Mo2WNbC2 [P21], (001)-oriented surface, 12.1 Å thick / PBEsol / WF 3.98 eV
IrCu [P4/nmm], (110) surface, 7.7 Å film / PBEsol / WF 5.30 eV
In5Rh2Ba [Immm], (010)-oriented surface, 15.6 Å thick / r2SCAN / WF 3.70 eV
In2La3Ge [P-3m1], (10-10)-oriented surface, 14.0 Å thick / PBEsol / WF 3.13 eV
Sn3AsTe2 [C2/m], (001) surface, 13.1 Å film / LDA / WF 4.69 eV
ZnCaGe [P-62m], (10-10)-oriented surface, 6.0 Å thick / LDA / WF 3.08 eV
Pd2YSi2, film, in (100) orientation,, thickness t ≈ 8 Å / optB86b-vdW / WF 4.47 eV
Ni2MnIn [Fm-3m], (110) surface, 4.2 Å film / AM05 / WF 4.24 eV